With DFT-r2SCAN, we obtain for Ca2BeSbBi [Cmc21] a density of 5.093 g/cm³, a mean distance to the nearest neighbour of 2.837 Å, a lattice constant a of 4.485 Å, a lattice constant b of 16.89 Å, a lattice constant c of 7.228 Å and a mean distance from the Be site to its 4 nearest neighbours of 2.678 Å.
Calculations on O1-NiO2 [P-3m1] with DFT (LDA) yield a volume of 9.2 Å³ per atom.
Calculations on SrGe4Se5 [Immm] with optB88-vdW (remark: doubtful: it includes the strain energy of another functional's geometry) yield a formation energy of -0.61 eV per atom.
With DFT-r2SCAN, we obtain for Ga [Cmcm] a density of states within about 0.2 eV of the Fermi level of 0.320 states/eV per atom and a mean Fermi velocity of 14.87 10⁵ m/s.
With DFT-PBEsol, we obtain for SrCuGe2 [R-3m] an elastic constant C13 of 38.54 GPa, an elastic constant C33 of 85.36 GPa, an elastic constant C44 of 41.76 GPa, a Drude plasma energy (mean over directions) of 4.763 eV, a Drude plasma energy (in the basal plane) of 5.062 eV and a Drude plasma energy (along c) of 4.099 eV.
Calculations on Ag2Ru5 [I4/mmm] with DFT-PBEsol (remark: without LO-TO splitting) yield a highest zone-center phonon frequency of 230 cm⁻¹.
Calculations on Ga4N3P [Cm] with DFT-HSE06 yield a calculated band gap of 0.51 eV.
Calculations on Na3La3S3Te2Se [Cm] with DFT-r2SCAN yield a mean distance from the Na site to its 6 nearest neighbours of 3.129 Å.
Calculations on IrCu [I41/amd] (at the lattice parameters of IrRh) with DFT-HSE06 yield a density of states within about 0.2 eV of the Fermi level of 0.564 states/eV per atom and a mean Fermi velocity of 3.695 10⁵ m/s.
Calculations on BaMn2SbAs [I4mm] with DFT-HSE06 (remark: not the ground state; doubtful: it relaxed to a cell whose proportions differ from the given one's by over 8%) yield a volume of 27.4 Å³ per atom.
Calculations on NaAlH4 [Cmcm] with GAM yield a formation energy of 0.08 eV per atom. In the lab, NaAlH4 (I41/a) shows a formation enthalpy of -114 kJ/mol, or -0.197 eV/atom (298.15 K).
With DFT-r2SCAN, we obtain for NiCo2Pt [P4/mmm] a volume of 12.0 Å³ per atom.